According to r2SCAN+rVV10, C20H40CuN6O8 [P-1] has a Vzz(Cu) of -10.4 ×10²¹ V/m², an asymmetry parameter η of the Cu EFG tensor of 0.13, a magnitude of CQ(Cu) of 55.5 MHz and a position of the highest-frequency peak in the copper NQR spectrum of 27.8 MHz.
According to r2SCAN+rVV10, ZnIn₂Te₃Se [No. 1] has a Vzz(Zn) of -0.76 ×10²¹ V/m², an asymmetry parameter η of the Zn EFG tensor of 0.36, a magnitude of CQ(Zn) of 2.25 MHz, a position of the highest-frequency peak in the zinc NQR spectrum of 0.659 MHz, a Vzz(Se) of -17.9 ×10²¹ V/m² and an asymmetry parameter η of the Se EFG tensor of 0.37.
According to r2SCAN, In₂Sn [No. 166] has a 5p orbital population per Sn atom (occupied states) of 2.5 and a band center ε_5p − EF of occupied Sn states of -2.70 eV.
According to r2SCAN, Sr₂Cu₃ZnAs₄ [No. 115] has an ε2 at 0.5 eV excluding the intraband (Drude) term of 10, an ε2 at 0.75 eV excluding the intraband (Drude) term of 10, an ε2 at 1 eV excluding the intraband (Drude) term of 8.1, an ε2 at 1.25 eV excluding the intraband (Drude) term of 5.4, an ε2 at 1.5 eV excluding the intraband (Drude) term of 5.2 and an ε2 at 2 eV excluding the intraband (Drude) term of 7.3.
According to r2SCAN with spin–orbit coupling, Co3Ni4Ir2 [C2/m] has a magnetocrystalline anisotropy coefficient of 6.72 MJ/m³, an E_MCA of 0.63 meV per magnetic atom, an anisotropy field of 14 T, a magnetic hardness parameter of 2.41, a BH_max limit of 289 kJ/m³ and a spin contribution to the magnetization of 1.21 T.
At the HSE06 level, C₄H₄BrCuO₄PS [No. 14] shows a theoretical VBM–CBM gap of 3.28 eV.
According to r2SCAN+rVV10, Rb₃Tb₃NpS₈ [No. 166] has a μ_net without 4f moments of 0.00 μB per formula unit.
At the r2SCAN level, ThCN [C2/m] shows a 2p orbital population per N atom (occupied states) of 3.8 and an occupied N 2p band center relative to the valence band maximum of -1.82 eV.
According to r2SCAN+rVV10, Sn₆PSe₃S₂ [No. 12] has a mean Bader effective charge QB of Sn of 0.95 e, a mean Bader effective charge QB of P of -1.03 e, a mean Bader effective charge QB of Se of -0.88 e and a mean Bader effective charge QB of S of -1.02 e.
At the r2SCAN+rVV10 level, ZnGaAlTe₄ [No. 82] shows an average Bader volume per Zn atom of 17.0 Å³, an average Bader volume per Ga atom of 18.0 Å³, an average Bader volume per Al atom of 8.5 Å³ and an average Bader volume per Te atom of 42.1 Å³.
At the r2SCAN level, Mg3Pt12Cu [P4/mmm] shows a 5d orbital population per Pt atom (occupied states) of 9.1, a band center ε_5d − EF of occupied Pt states of -3.38 eV, a 3d orbital population per Cu atom (occupied states) of 9.7 and a band center ε_3d − EF of occupied Cu states of -2.42 eV.
At the r2SCAN level, Pd3B [P6322] shows a single-crystal elastic constant C11 of 247 GPa, a single-crystal elastic constant C12 of 161 GPa, a single-crystal elastic constant C13 of 152 GPa, a single-crystal elastic constant C33 of 238 GPa and a single-crystal elastic constant C44 of 57.7 GPa.
At the r2SCAN level, ZrPdGa₂ [No. 123] shows a partial DOS of Zr 4d states at EF per eV and Zr atom of 0.88, a partial DOS of Pd 4d states at EF per eV and Pd atom of 0.35, a partial DOS of Ga 4s states at EF per eV and Ga atom of 0.039 and a partial DOS of Ga 4p states at EF per eV and Ga atom of 0.21.
At the r2SCAN level, Ruddlesden–Popper Sr₃Ru₂O₇ [No. 139] shows an unscreened plasma frequency of 2.82 eV, a root-mean-square Fermi velocity of 5.07 ×10⁵ m/s, a product of electrical resistivity ρ and carrier mean free path λ of 32.3 ×10⁻¹⁶ Ω m², a minimum unscreened plasma frequency of 0.25 eV, a maximum plasma frequency of 3.46 eV and a resistivity–mean free path product along the best axis of 21.7 ×10⁻¹⁶ Ω m².
According to r2SCAN, Ta₄W₃ [No. 166] has a real part of the dielectric function at 633 nm of 0.09 and an imaginary permittivity ε″ at 633 nm of 22.
At the r2SCAN level, Ti₂WGe₆ [No. 21] shows a 4p orbital population per Ge atom (occupied states) of 2.7 and a band center ε_4p − EF of occupied Ge states of -4.22 eV.
According to r2SCAN, NaBa4Ga2B8O18Br3 [P42nm] has a 2p orbital population per B atom (occupied states) of 1.1, an occupied B 2p band center relative to the valence band maximum of -6.10 eV, a 2p orbital population per O atom (occupied states) of 5.0, an occupied O 2p band center relative to the valence band maximum of -3.99 eV, a 4p orbital population per Br atom (occupied states) of 5.7 and an occupied Br 4p band center relative to the valence band maximum of -1.87 eV.
At the r2SCAN level, Hf₄In₂CP [No. 164] shows an unscreened plasma frequency of 3.33 eV, a root-mean-square Fermi velocity of 4.46 ×10⁵ m/s, a product of electrical resistivity ρ and carrier mean free path λ of 22.8 ×10⁻¹⁶ Ω m², a minimum unscreened plasma frequency of 2.38 eV, a maximum plasma frequency of 3.72 eV and a resistivity–mean free path product along the best axis of 18.8 ×10⁻¹⁶ Ω m².
According to r2SCAN, Ba₃GaSn₂O₉ [No. 164] has an unscreened plasma frequency of 1.28 eV, a root-mean-square Fermi velocity of 1.49 ×10⁵ m/s, a product of electrical resistivity ρ and carrier mean free path λ of 48.8 ×10⁻¹⁶ Ω m², a minimum unscreened plasma frequency of 1.08 eV, a maximum plasma frequency of 1.37 eV and a resistivity–mean free path product along the best axis of 43.1 ×10⁻¹⁶ Ω m².
At the r2SCAN level, Ag₄Au₃Sn₂ [No. 12] shows an ε2 at 0.5 eV excluding the intraband (Drude) term of 138, an ε2 at 0.75 eV excluding the intraband (Drude) term of 98, an ε2 at 1 eV excluding the intraband (Drude) term of 48, an ε2 at 1.25 eV excluding the intraband (Drude) term of 30, an ε2 at 1.5 eV excluding the intraband (Drude) term of 22 and an ε2 at 2 eV excluding the intraband (Drude) term of 13.
At the r2SCAN+rVV10 level, C₉H₁₆N₂O₆ [No. 9] shows an effective mass of electrons of 5.10 mₑ.
According to HSE06, PdAuS2 [R-3m] has a highest Pd on-site moment magnitude within atom-centered spheres of 0.50 Bohr magnetons.
According to r2SCAN, CaRhGa₂ [No. 63] has a Vzz(Ca) of -2.79 ×10²¹ V/m², an asymmetry parameter η of the Ca EFG tensor of 0.87, a magnitude of CQ(Ca) of 2.76 MHz, a position of the highest-frequency peak in the calcium NQR spectrum of 0.543 MHz, a Vzz(Rh) of 5.15 ×10²¹ V/m² and an asymmetry parameter η of the Rh EFG tensor of 0.29.
At the r2SCAN level, Ba₂CuZn₃ [No. 69] shows an optical absorption per unit volume of a small spherical particle in water between 400 and 700 nm of 39 μm²/μm³ and an optical absorption per unit volume of a small spherical particle in water between 700 and 1350 nm of 5.3 μm²/μm³.